crystal & functional & remark & result & lab value \\
\hline
I4/m Hf5Te4(100) on Fd-3m C(110) & r2SCAN+rVV10 with HSE06 band edges & this method failed a lab check: a barrier's change between two metals on one substrate & φ$_{Bn}$ 4.20 eV; φ$_{Bp}$ 1.10 eV & - \\
Ag(111) contact on K$_{2}$Se(111) & r2SCAN+rVV10 with HSE06 band edges & this method failed a lab check: a barrier's change between two metals on one substrate & φ$_{Bn}$ 0.953 eV; φ$_{Bp}$ 2.01 eV & - \\
V$_{2}$AlC(0001) contact on K$_{3}$Sb(0001) & r2SCAN+rVV10 with HSE06 band edges & this method failed a lab check: a barrier's change between two metals on one substrate & φ$_{Bn}$ 0.286 eV; φ$_{Bp}$ 0.583 eV & - \\
Hf$_{5}$Te$_{4}$(110) contact on SrZn$_{2}$P$_{2}$(0001) & r2SCAN+rVV10 with HSE06 band edges & this method failed a lab check: a barrier's change between two metals on one substrate & φ$_{Bn}$ 0.524 eV; φ$_{Bp}$ 0.921 eV & - \\
Pt$_{6}$Si$_{5}$(001) contact on t-ZrO$_{2}$(101) & r2SCAN+rVV10 with HSE06 band edges & this method failed a lab check: a barrier's change between two metals on one substrate & φ$_{Bn}$ 1.84 eV; φ$_{Bp}$ 3.86 eV & - \\
TaAs$_{2}$(20-1) contact on BeTe(110) & r2SCAN+rVV10 with HSE06 band edges & this method failed a lab check: a barrier's change between two metals on one substrate & φ$_{Bn}$ 1.42 eV; φ$_{Bp}$ 0.962 eV & - \\
Ir(100) contact on NaCl(100) & r2SCAN+rVV10 with HSE06 band edges & this method failed a lab check: a barrier's change between two metals on one substrate & φ$_{Bn}$ 2.34 eV; φ$_{Bp}$ 4.35 eV & - \\
ScSi on Si(110) & r2SCAN with HSE06 band edges & this method failed a lab check: a barrier's change between two nitrides or other such compounds on Si or Ge & φ$_{Bn}$ 0.433 eV; φ$_{Bp}$ 0.686 eV & - \\
P213 PtAl(100) on P213 RuGe(100) & r2SCAN+rVV10 with HSE06 band edges & this method failed a lab check: a barrier's change between two metals on one substrate & φ$_{Bn}$ 0.322 eV; φ$_{Bp}$ 0.228 eV & - \\
Mo(111) contact on GeSe(100) & r2SCAN+rVV10 with HSE06 band edges & this method failed a lab check: a barrier's change between two metals on one substrate & φ$_{Bn}$ 0.476 eV; φ$_{Bp}$ 0.856 eV & - \\
TaN(11-20) [P-6m2] contact on TlAgTe(001) & r2SCAN+rVV10 with HSE06 band edges & this method failed a lab check: a barrier's change between two metals on one substrate & φ$_{Bn}$ 0.475 eV; φ$_{Bp}$ 0.404 eV & - \\
NiGe(011) contact on hexagonal CdS(10-10) & r2SCAN+rVV10 with HSE06 band edges & this method failed a lab check: a barrier's change between two metals on one substrate & φ$_{Bn}$ 0.386 eV; φ$_{Bp}$ 1.80 eV & - \\
LaB$_{6}$(111) contact on CaF$_{2}$(111) & r2SCAN+rVV10 with HSE06 band edges & this method failed a lab check: a barrier's change between two metals on one substrate & φ$_{Bn}$ 2.76 eV; φ$_{Bp}$ 6.73 eV & - \\
Cu(111) contact on hexagonal BN(0001), lattice match 2 & r2SCAN+rVV10 with HSE06 band edges & this method failed a lab check: a barrier's change between two metals on one substrate & φ$_{Bn}$ 2.92 eV; φ$_{Bp}$ 2.60 eV & - \\
Sn(100)/orthorhombic perovskite-structured LaScO$_{3}$(100) & r2SCAN+rVV10 with HSE06 band edges & - & φ$_{Bn}$ 2.13 eV & - \\
monolayer WSSe (Se side down) in contact with NbS$_{2}$ & r2SCAN+rVV10 with HSE06 band edges & this method failed a lab check: a barrier's change between two contacts, against spectra & φ$_{Bn}$ 1.99 eV; φ$_{Bp}$ -0.0629 eV & - \\
Nb(110)/Ca-terminated orthorhombic perovskite-structured CaZrO$_{3}$(010) & r2SCAN+rVV10 with HSE06 band edges & - & φ$_{Bn}$ 1.07 eV & - \\
monolayer PtTe$_{2}$ in contact with Mg(0001) & r2SCAN+rVV10 with HSE06 band edges & this method failed a lab check: a barrier's change between two contacts, against spectra & φ$_{Bn}$ 0.845 eV; φ$_{Bp}$ -0.194 eV & - \\
hexagonal Co(10-11) contact on orthorhombic CaSnO$_{3}$(001) & r2SCAN+rVV10 with HSE06 band edges & this method failed a lab check: a barrier's change between two metals on one substrate & φ$_{Bn}$ 0.669 eV; φ$_{Bp}$ 3.54 eV & - \\
TiN(001)/orthorhombic perovskite-structured NaTaO$_{3}$(001) & r2SCAN+rVV10 with HSE06 band edges & - & φ$_{Bn}$ 0.0884 eV & - \\
monolayer MoSSe (S side down) in contact with Ti(0001) & r2SCAN+rVV10 with HSE06 band edges & the sheet didn't stay whole; this method failed a lab check: a barrier's change between two contacts, against spectra & φ$_{Bn}$ 0.757 eV; φ$_{Bp}$ 1.19 eV & - \\
NiSi$_{2}$(110) contact on cubic ZnS(110) & r2SCAN+rVV10 with HSE06 band edges & this method failed a lab check: a barrier's change between two metals on one substrate & φ$_{Bn}$ 1.20 eV; φ$_{Bp}$ 2.20 eV & - \\
monolayer MoSe$_{2}$ in contact with Cr(100) & r2SCAN+rVV10 with HSE06 band edges & this method failed a lab check: a barrier's change between two contacts, against spectra & φ$_{Bn}$ 0.671 eV; φ$_{Bp}$ 1.13 eV & - \\
Zn/ZnSe(001) metal-semiconductor junction & r2SCAN with HSE06 band edges & this method failed a lab check: a barrier's change between two contacts on one III–V crystal; this method failed a lab check: a barrier's change between two nitrides or other such compounds on Si or Ge & φ$_{Bn}$ 0.636 eV; φ$_{Bp}$ 1.65 eV & Zn on ZnSe: Schottky barrier for electrons 0.85 eV ((001) face, laterally homogeneous contact) \\
Al(111) contact on rhombohedral Al$_{2}$O$_{3}$(0001) & r2SCAN+rVV10 with HSE06 band edges & this method failed a lab check: a barrier's change between two metals on one substrate & φ$_{Bn}$ 4.10 eV; φ$_{Bp}$ 4.10 eV & Al on Al2O3: Schottky barrier for electrons 1.92 eV (film, higher-barrier interface of thin Al-Al2O3-Al sandwich, corrected for Schottky lowering, internal photoemission) \\
Er$_{3}$Si$_{5}$/CdSe(10-10) metal-semiconductor junction & r2SCAN with HSE06 band edges & this method failed a lab check: a barrier's change between two contacts on one III–V crystal; this method failed a lab check: a barrier's change between two nitrides or other such compounds on Si or Ge; 4f levels left out & φ$_{Bn}$ -0.395 eV; φ$_{Bp}$ 1.81 eV & - \\
Al$_{0.6}$La$_{0.4}$O$_{0.91}$N$_{0.39}$ on a 4H-SiC substrate & r2SCAN with hybrid band edges & a learned potential made the glass; this method failed a lab check: barrier for electrons & CBO (insulator relative to the semiconductor) 0.525 eV & - \\
Sn/BeTe(001) metal-semiconductor junction & r2SCAN with HSE06 band edges & this method failed a lab check: a barrier's change between two contacts on one III–V crystal; this method failed a lab check: a barrier's change between two nitrides or other such compounds on Si or Ge & φ$_{Bn}$ 1.58 eV; φ$_{Bp}$ 0.833 eV & - \\
V3Si on InGaAs2(110) & r2SCAN with HSE06 band edges & this method failed a lab check: a barrier's change between two contacts on one III–V crystal; this method failed a lab check: a barrier's change between two nitrides or other such compounds on Si or Ge & φ$_{Bn}$ -0.140 eV; φ$_{Bp}$ 0.659 eV & - \\
Ti$_{2}$C(100) contact on BaZrO$_{3}$(100) & r2SCAN+rVV10 with HSE06 band edges & this method failed a lab check: a barrier's change between two metals on one substrate & φ$_{Bn}$ 0.665 eV; φ$_{Bp}$ 4.01 eV & - \\
Ti(10-11) contact on Ge(100) & r2SCAN+rVV10 with HSE06 band edges & this method failed a lab check: a barrier's change between two metals on one substrate & φ$_{Bn}$ 0.461 eV; φ$_{Bp}$ 0.210 eV & Ti on Ge: Schottky barrier for electrons 0.56 eV (n-type) \\
MoSi$_{2}$(001) contact on GaF$_{3}$(01-12) & r2SCAN+rVV10 with HSE06 band edges & this method failed a lab check: a barrier's change between two metals on one substrate & φ$_{Bn}$ 1.37 eV; φ$_{Bp}$ 6.39 eV & - \\